- W₂Mo₃S₉Se (space group Cm), 2D sheet, 2L: r2SCAN+D3(BJ) average nearest-neighbor distance ⟨dNN⟩ 2.408 Å, height difference Δz between the highest and lowest atoms 9.554 Å, mean interlayer d-spacing 6.230 Å
- MnNbO₄ (space group I-4m2): AM05 total magnetic moment per atom 0.65 Bohr magnetons per atom
- alpha-cristobalite GeO2 (space group P41212), Te substituting for Ge, 1 in 8: DFT-HSE06 calculated maximum bandgap in the neighbourhood of the Fermi energy 4.365 eV, calculated energy gap between occupied and unoccupied states 4.365 eV; vs experiment: undoped GeO2 (amorphous): optical gap 5.6 eV (absorption edge, fused glass)
- Ag₂HfCl₆ (space group P-31m), 2D sheet, 4L: HSE06+D3 cleavage energy 0.15 J/m2